Computed values

We ran G0W0@r²SCAN (with r²SCAN's spin-orbit coupling added) on rhombohedral ordered CaHf0.5Zr0.5O3 in R3 and found that its calculated G0W0+SOC direct band gap is 6.90 eV and its smallest vertical gap minus band gap by single-shot GW including spin-orbit effects is 0.07 eV. We ran r²SCAN+U on cubic perovskite AgNiF3 in Pm-3m and found that its formation energy from the elements is -1.84 eV/atom. We ran DFT-r2SCAN on tetragonal Tl2PdSnSe4 in I4/mcm and found that its formation energy from the elements is -0.47 eV/atom. We ran DFT-r2SCAN on orthorhombic AgMg2InS4 in Pmn2_1 and found that its volume per atom is 23.6 A^3/atom. When hexagonal Mg2Fe3Ni9P7 in P-6 is calculated with DFT-r2SCAN, the formation energy from the elements is -0.53 eV/atom. We ran DFT-r2SCAN on monoclinic Sc7Ni3Zn2 in C2/m and found that its formation energy from the elements is -0.32 eV/atom. When rhombohedral ZnScAlO4 in R3m is calculated with DFT-r2SCAN, the volume per atom is 10.8 A^3/atom. We ran DFT-r2SCAN on cubic Rb2NaGdH6 in Fm-3m (remark: the magnetic order is undecided) and found that its energy advantage of parallel spin alignment over the best alternative arrangement is 0.0 meV per magnetic atom.